{"compound": "amorphous SiO2 with 4.1×10¹⁴ F atoms/cm²", "system": "etch step (*O)3SiF + Cl(g) → (*O)2SiClF + *O• (Cl• breaking the Si-O back bond, from the Si side), starting geometry around one Si atom: Si-F bond of 1.56 Å, Si-O bonds of 1.61, 1.62 and 1.63 Å, in a cell of 1.45 nm²", "method": "r2SCAN+rVV10", "remark": "this method missed its lab check on barriers; one patch of a glass that a learned potential made; one site of one small amorphous model; semilocal DFT tends to lower or remove radicals' barriers; the surface is metastable, as it has a lower form; without the halogen atom's spin-orbit coupling", "energy of the transition state relative to the isolated reactants [eV]": 0.78}